Computed values

HSE06 gives interstitial H near the Si(001)/Si4O5N2 interface (interface 1, 1.3 Å deep in Si, 1 bonded Si neighbours when charged +1, 1 when charged -1) (remark: one site in one model) a net magnetic moment (spin only) in charge state 0 of 1 μB, a length of the shortest bond formed by the H atom, with Si, charge state 0 of 1.497 Å, an IAO charge of the H atom, charge state 0 of -0.15 e and a maximum on-site spin moment from Hirshfeld partitioning, on Si, charge state 0 of 0.41 μB.
HSE06 predicts that an O vacancy with added NH near the interface of amorphous HfO2 on amorphous InGaZn4O7 (0.2 Å into the amorphous HfO2 from interface 1) (remark: one site in one model) has a net magnetic moment (spin only) in charge state +2 of 0.00 μB.
HSE06 predicts that an interface-adjacent H interstitial in the Al2O3/GaN(0001) heterostructure (interface 1: amorphous Al2O3 on the (0001) Ga-terminated face of GaN, site 0.6 Å into the Al2O3, bonded to 1 O at q = +1, to 1 Al at q = -1) (remark: one site in one model; its depth differs with its charge) has a net magnetic moment (spin only) in charge state +1 of 0.00 μB, a length of the shortest bond formed by the H atom, with O, charge state +1 of 0.968 Å and an IAO charge of the H atom, charge state +1 of 0.41 e.
HSE06 gives an O vacancy near the interface of amorphous SiO2 on amorphous InGaZnO4 (5.6 Å into the amorphous SiO2 from interface 1, at a site bonded to 2 Si) (remark: one site in one model) a net magnetic moment (spin only) in charge state +1 of 1 μB, a d(Si–Si), shortest across the vacancy in the +1 charge state of 4.19 Å and a maximum on-site spin moment from Hirshfeld partitioning, on Si, charge state +1 of 0.71 μB.
HSE06 predicts that a Si vacancy near the interface of SiO2 on the polar faces of 4H-SiC (model 4) (3.8 Å from the SiO2/4H-SiC(000-1) interface (C face, interface 2), on the SiC side, site bonded to 4 C) (remark: one site in one model) has a net magnetic moment (spin only) in charge state -1 of 3 μB, a d(C–C), shortest across the vacancy in the -1 charge state of 3.30 Å and a maximum on-site spin moment from Hirshfeld partitioning, on C, charge state -1 of 0.50 μB.
HSE06 gives an O vacancy close to the interface between Al2O3 and 4H-SiC(0001) (Al2O3/4H-SiC interface #2 (C-face, (000-1)), 3.1 Å on the amorphous Al2O3 side, bonded to 3 Al) (remark: one site in one model) a net magnetic moment (spin only) in charge state +1 of 1 μB, a d(Al–Al), shortest across the vacancy in the +1 charge state of 3.01 Å and a maximum on-site spin moment from Hirshfeld partitioning, on Al, charge state +1 of 0.40 μB.
HSE06 predicts that OH on P's site in free-standing monolayer phosphorene (remark: such sites, shapes and spins missed their lab check) has a net magnetic moment from spin at q = 0 of 0.0 μB and a net magnetic moment from spin at q = -1 of 1 μB.
HSE06 predicts that a Si dangling bond (backed by three Si, a centre of the Pb family) with B in place of the Si near the interface of interface between SiO2 and Si(001) in model 3 (0.9 Å from interface 1 on the Si side) (remark: one site in one model) has a net magnetic moment (spin only) in charge state 0 of 0.00 μB, a length of the shortest bond formed by the B atom, with Si, charge state 0 of 1.984 Å and an IAO charge of the B atom, charge state 0 of -0.51 e.
HSE06 predicts that an N dangling bond (backed by two Ga and one Al) near the interface of SiO2 on the polar faces of Al0.25Ga0.75N (SiO2/Al0.25Ga0.75N interface 2, nitrogen-polar (000-1) orientation of the Al0.25Ga0.75N, 1.1 Å into the Al0.25Ga0.75N) (remark: one site in one model) has a net magnetic moment (spin only) in charge state -1 of 0.00 μB, a length of the shortest bond formed by the N atom, with Al, charge state -1 of 1.792 Å and an IAO charge of the N atom, charge state -1 of -0.99 e.
rev-vdW-DF2 on r2SCAN+rVV10 geometries predicts that one Ne atom on free-standing monolayer h-BN with a single N vacancy (the relaxed defect's two sides differ, and one is called the upper, in its physisorption well on the upper side) has a total spin magnetic moment of 1 μB.
HSE06 gives O vacancy with added F near the amorphous HfO2/amorphous InGaZnO4 interface (within non-crystalline InGaZnO4, 1.0 Å from interface no. 1) (remark: one site in one model) a net magnetic moment (spin only) in charge state -1 of 0.00 μB, a length of the shortest bond formed by the F atom, with Hf, charge state -1 of 2.027 Å and an IAO charge of the F atom, charge state -1 of -0.56 e.
HSE06 gives Sn-for-O substitution in a freestanding monolayer of SnO (remark: the same atoms are lower as another defect; such sites, shapes and spins missed their lab check) a net magnetic moment from spin at q = +2 of 2 μB, a net magnetic moment from spin at q = +1 of 1 μB, a net magnetic moment from spin at q = 0 of 0.0 μB, a net magnetic moment from spin at q = -1 of 1 μB and a net magnetic moment from spin at q = -2 of 0.0 μB.
HSE06 predicts that oxygen vacancy (V_O) in the vicinity of the Al2O3/Al0.25Ga0.75N(0001) interface (Al0.25Ga0.75N(0001)/a-Al2O3, Ga face, interface 1, 4.8 Å into a-Al2O3, site coordinated by 3 Al) (remark: one site in one model) has a net magnetic moment (spin only) in charge state +2 of 0.00 μB and a d(Al–Al), shortest across the vacancy in the +2 charge state of 4.01 Å.
HSE06 predicts that O vacancy with added Cl near the amorphous HfO2/amorphous In3GaZn2O8 interface (within non-crystalline HfO2, 0.1 Å from interface no. 1) (remark: one site in one model) has a net magnetic moment (spin only) in charge state +1 of 0.00 μB, a length of the shortest bond formed by the Cl atom, with Zn, charge state +1 of 2.339 Å and an IAO charge of the Cl atom, charge state +1 of -0.34 e.
HSE06 predicts that Ti interstitial within a freestanding 1T-PtSe2 monolayer (remark: such sites, shapes and spins missed their lab check) has a net magnetic moment from spin at q = 0 of 0.0 μB, a d(Ti–Pt) to the nearest neighbour at q = 0 of 2.36 Å, a Bader charge on Ti (q = 0) of 1.77 e, a net magnetic moment from spin at q = -1 of 1 μB, a d(Ti–Pt) to the nearest neighbour at q = -1 of 2.39 Å and a Bader charge on Ti (q = -1) of 1.63 e.
HSE06 predicts that Bi adatom on freestanding monolayer 1T-SnSe2 (remark: such sites, shapes and spins missed their lab check) has a net magnetic moment from spin at q = +2 of 1 μB, a d(Bi–Se) to the nearest neighbour at q = +2 of 2.67 Å, a height of bismuth above the surface atomic plane of the 2D layer (charge state +2) of 1.68 Å, a Bader charge on Bi (q = +2) of 1.08 e, a net magnetic moment from spin at q = +1 of 0.0 μB and a d(Bi–Se) to the nearest neighbour at q = +1 of 2.81 Å.